Compound, Space group, Theory, Remark, Electron effective mass [m_0]
Mg2ZnCd3Se3Te3, Cm, rMS-RPBEl, -, 0.13
Rb2Na2ThO4 (rubidium sodium thorium oxide), C2/m, AM05, -, 0.51
BiTeF, P3m1, r2SCAN+rVV10, doubtful, 0.24
Cs2SrCdCl6 (cesium strontium cadmium chloride), Fm-3m, r2SCAN, -, 0.43
Sr3PBr3, Pm-3m, r2SCAN, -, 0.41
Cu2CdGeTe2Se2, C2, HSE06, -, 0.09
Cu3TaSeS2Te, Cm, PBEsol, doubtful, 1.06
Ba4AsBrCl4, Cm, PBEsol, doubtful, 0.49
Cd4HgTe5 (cadmium mercury telluride), R3m, WC, -, 0.04
sodium orthotantalate, C2/m, r2SCAN+D3(BJ)-ATM, doubtful, 1.06
Al5P2As2Sb, Imm2, PBEsol, -, 0.35
YTi2TaO8 (yttrium titanium tantalum oxide), I-4m2, r2SCAN, -, 1.09
MgPb2S3 (magnesium lead sulfide), Immm, r2SCAN, -, 0.27
Na2RuO2Cl4, I4/mmm, r2SCAN+D3(BJ), -, 2.31
In2Al2As3Sb, Cm, r2SCAN, -, 0.08
RbKNaTaSe4, I-4, N12, -, 1.16
LiHfPdGa intermetallic, F-43m, PBEsol, -, 1.07
KBrI2, P63/mmc, TASK, -, 0.90
Sr4SSe3, Cmmm, TASK, doubtful, 0.41
SrIn2P2 (strontium indium phosphide), R-3m, PBEsol, doubtful: the gap is so narrow that the bands may be inverted, 0.05
ZnCdOS, Cc, r2SCAN, -, 0.14
YAuO2 (yttrium gold oxide), R-3m, PBEsol, -, 0.37
BiSbSSe2, P3m1, HSE06+D3(BJ), -, 0.14
In3GaAlP5 (indium gallium aluminum phosphide), Cm, LDA, -, 0.08
CaCdZn3Se5 (calcium cadmium zinc selenide), Imm2, r2SCAN, -, 0.15
MgCdZn5O7 (magnesium cadmium zinc oxide), R3m, PBEsol, -, 0.13
Sr3Zn3Bi2AsH3, R3, PBEsol, -, 0.07
Cs3KH4 (cesium potassium hydride), Cmmm, HSE06, -, 0.49
W4SeS3Te4, Cm, rVV10, doubtful, 0.58
LaBr2I, Cmcm, r2SCAN, -, 1.62
Sc2Se3, R-3, LDA, doubtful, 0.90
AgHgPO4, Pc, r2SCAN+D3(BJ)-ATM, -, 0.52